Calculated properties

Calculations on MnFe2TcO6 [#146] with r2SCAN+U yield a volume of 11 Å³/atom.
With DFT (r2SCAN), we obtain for Fe6InGaH2 [#225] a volume of 11 Å³/atom.